{"formula": "Si", "case": "defect pair of a platinum substitutional and a zinc substitutional, net spin 0 μB at charge 0 and 1 μB at charge -1", "xc": "DD-r²SCAN", "remark": "such barriers missed their lab check, and real ones can be far lower", "electron capture barrier from Marcus theory (initial charge state 0) [eV]": 0.03, "Marcus hole-capture barrier, q = -1 [eV]": 1.13}
{"formula": "bixbyite In2O3", "case": "oxygen divacancy, net spin 1 μB at charge +3 and 0 μB at charge +2, in a metastable form at charge +3", "xc": "DFT-HSE06", "remark": "one charge is never the lowest (negative U); the pair isn't bound at some charges; such barriers missed their lab check, and real ones can be far lower", "electron capture barrier from Marcus theory (initial charge state +3) [eV]": 0.18}
{"formula": "alpha-Al2O3", "sg": "R-3c", "case": "S on O's site, net spin 0 μB at charge +4 and 1 μB at charge +3", "xc": "DD-r²SCAN", "remark": "it has rearranged away from the named sites; one charge is never the lowest (negative U); an unsure charge correction; the carrier changes its orbital on the way; such barriers missed their lab check, and real ones can be far lower", "electron capture barrier from Marcus theory (initial charge state +4) [eV]": 0.68, "classical barrier for hole capture at charge state +3 (configuration-coordinate diagram) [eV]": 0.27, "Marcus hole-capture barrier, q = +3 [eV]": 0.35}
{"formula": "β-Si3N4", "case": "defect pair of hydrogen in an interstitial position and oxygen in an interstitial position, net spin 1 μB at charge 0 and 0 μB at charge -1, in a metastable form at charge -1", "xc": "DD-r²SCAN", "remark": "one charge is never the lowest (negative U); such barriers missed their lab check, and real ones can be far lower", "electron capture barrier from Marcus theory (initial charge state 0) [eV]": 2.15, "Marcus hole-capture barrier, q = -1 [eV]": 0.03}
{"formula": "zinc-blende GaAs", "sg": "F-43m", "case": "interstitial Ir, net spin 2 μB at charge +1 and 1 μB at charge 0, in a metastable form at charge +1", "xc": "DFT-r2SCAN", "remark": "the spin is unsure; other motions may carry the capture; from an extrapolated curve; such barriers missed their lab check, and real ones can be far lower", "electron capture barrier from Marcus theory (initial charge state +1) [eV]": 0.28}
{"formula": "beta-Ga2O3", "sg": "C2/m", "case": "vacancy of O next to a vacancy of O, on the O site with 3 Ga neighbours at a mean 1.91 Å and the O site with 3 Ga neighbours at a mean 1.87 Å, net spin 0 μB at charge +2 and 1 μB at charge +1", "xc": "HISS", "remark": "one charge is never the lowest (negative U); the host also self-traps holes; from an extrapolated curve; such barriers missed their lab check, and real ones can be far lower", "Marcus hole-capture barrier, q = +1 [eV]": 1.54}
{"formula": "4H-SiC", "sg": "P63mc", "case": "Ni on Si's site, on the hexagonal site of Si, net spin 1 μB at charge +1 and 2 μB at charge 0", "xc": "DFT-HSE06", "remark": "such barriers missed their lab check, and real ones can be far lower", "Marcus hole-capture barrier, q = 0 [eV]": 0.01}
{"formula": "InGaZnO4", "sg": "P2/m", "case": "defect pair of a tungsten dopant on an indium site and hydrogen in an interstitial position, with its cations ordered, on the In site with 6 O neighbours at a mean 2.19 Å, net spin 1 μB at charge +3 and 2 μB at charge +2", "xc": "DD-r²SCAN", "remark": "the pair isn't bound at some charges; such barriers missed their lab check, and real ones can be far lower", "electron capture barrier from Marcus theory (initial charge state +3) [eV]": 0.02, "Marcus hole-capture barrier, q = +2 [eV]": 0.89}
{"formula": "HfO2", "sg": "Pca21", "case": "hydrogen in an interstitial position, net spin 1 μB at charge 0 and 0 μB at charge -1, in a metastable form at charge 0", "xc": "DD-r²SCAN", "remark": "one charge is never the lowest (negative U); such barriers missed their lab check, and real ones can be far lower", "electron capture barrier from Marcus theory (initial charge state 0) [eV]": 0.31, "Marcus hole-capture barrier, q = -1 [eV]": 0.08}
{"formula": "sinoite (Si2N2O)", "case": "zinc dopant on a silicon site, net spin 3 μB at charge +1 and 2 μB at charge 0, in a metastable form at charge 0", "xc": "DD-r²SCAN", "remark": "the spin is unsure; such barriers missed their lab check, and real ones can be far lower", "Marcus hole-capture barrier, q = 0 [eV]": 0.04}
{"formula": "C", "sg": "Fd-3m", "case": "beryllium substitutional, net spin 2 μB at charge 0 and 1 μB at charge -1", "xc": "DD-r²SCAN", "remark": "the spin is unsure; the carrier changes its orbital on the way; such barriers missed their lab check, and real ones can be far lower", "Marcus hole-capture barrier, q = -1 [eV]": 0.77}
{"formula": "α-quartz SiO2", "sg": "P3221", "case": "scandium dopant on a silicon site, net spin 1 μB at charge 0 and 0 μB at charge -1", "xc": "DFT-r2SCAN", "remark": "such barriers missed their lab check, and real ones can be far lower", "Marcus hole-capture barrier, q = -1 [eV]": 0.03}
{"formula": "GaN", "case": "tungsten in an interstitial position, net spin 0 μB at charge +4 and 1 μB at charge +3, in a metastable form at charge +3", "xc": "DFT-HSE06", "remark": "the carrier changes its orbital on the way; such barriers missed their lab check, and real ones can be far lower", "electron capture barrier from Marcus theory (initial charge state +4) [eV]": 0.23, "classical barrier for hole capture at charge state +3 (configuration-coordinate diagram) [eV]": 0.08, "Marcus hole-capture barrier, q = +3 [eV]": 0.06}
{"formula": "zinc-blende GaP", "sg": "F-43m", "case": "Au on Ga's site, net spin 2 μB at charge 0 and 1 μB at charge -1", "xc": "DFT-HSE06", "remark": "the spin is unsure; such barriers missed their lab check, and real ones can be far lower", "Marcus hole-capture barrier, q = -1 [eV]": 0.31}
{"formula": "zinc-blende SiGe", "sg": "F-43m", "case": "Co on Si's site, an ordered alloy, net spin 2 μB at charge -1 and 3 μB at charge -2", "xc": "DFT-HSE06", "remark": "other motions may carry the capture; such barriers missed their lab check, and real ones can be far lower", "Marcus hole-capture barrier, q = -2 [eV]": 0.75}
{"formula": "HfZrO4", "sg": "Pc", "case": "tungsten dopant on a hafnium site, net spin 0 μB at charge +2 and 1 μB at charge +1", "xc": "DFT-r2SCAN", "remark": "such barriers missed their lab check, and real ones can be far lower", "electron capture barrier from Marcus theory (initial charge state +2) [eV]": 0.39}
{"formula": "monoclinic ZrO2", "sg": "P21/c", "case": "zirconium vacancy, net spin 1 μB at charge -3 and 0 μB at charge -4", "xc": "DD-r²SCAN", "remark": "one charge is never the lowest (negative U); the carrier changes its orbital on the way; the host also self-traps holes; such barriers missed their lab check, and real ones can be far lower", "Marcus hole-capture barrier, q = -4 [eV]": 0.06}
{"formula": "zircon-type HfSiO4", "case": "hydrogen in an interstitial position, net spin 1 μB at charge 0 and 0 μB at charge -1", "xc": "DD-r²SCAN", "remark": "one charge is never the lowest (negative U); one vibration describes it poorly; such barriers missed their lab check, and real ones can be far lower", "electron capture barrier from Marcus theory (initial charge state 0) [eV]": 0.34, "classical barrier for hole capture at charge state -1 (configuration-coordinate diagram) [eV]": 1.34, "Marcus hole-capture barrier, q = -1 [eV]": 0.31}
{"formula": "hexagonal La2O3", "case": "manganese dopant on a lanthanum site, net spin 2 μB at charge +2 and 3 μB at charge +1", "xc": "DD-r²SCAN", "remark": "one charge is never the lowest (negative U); such barriers missed their lab check, and real ones can be far lower", "electron capture barrier from Marcus theory (initial charge state +2) [eV]": 1.28}
{"formula": "AlN", "case": "germanium dopant on a nitrogen site, net spin 0 μB at charge +5 and 1 μB at charge +4", "xc": "DFT-r2SCAN", "remark": "one charge is never the lowest (negative U); an unsure charge correction; the carrier changes its orbital on the way; one vibration describes it poorly; such barriers missed their lab check, and real ones can be far lower", "electron capture barrier from Marcus theory (initial charge state +5) [eV]": 1.05, "classical barrier for hole capture at charge state +4 (configuration-coordinate diagram) [eV]": 0.30, "Marcus hole-capture barrier, q = +4 [eV]": 0.11}